DFT results

| Crystal | System | Functional | Remark | Co 2p3/2 relative binding energy (substrate line set to zero) [eV] |
|---|---|---|---|---|
| CoSi₂(111) (bare, Si-Co-Si termination) | surface Co atom (bonded to 7 Si, and to Cl of the adsorbate; 0.5 Å below the adsorbate-free surface's top heavy atom) beside reacted SiHCl3 (split into Cl2Si (on Co and Si), H (on Si) and Cl (on Co and Si)), coverage 0.91 per nm² | PBEsol ΔSCF on r²SCAN+rVV10 geometries | its lab check passed, but had no case like this; other products may be lower | -0.27 |
| pristine Co(0001) | surface Co atom (bonded to 9 Co, and to 2 C of the adsorbate; 0.1 Å above the adsorbate-free surface's top heavy atom) beside intact adsorbed aniline, coverage 1.19 per nm² | RPBE ΔSCF on r²SCAN+rVV10 geometries | its lab check passed, but had no case like this; about the mean of a spin-split line | -0.13 |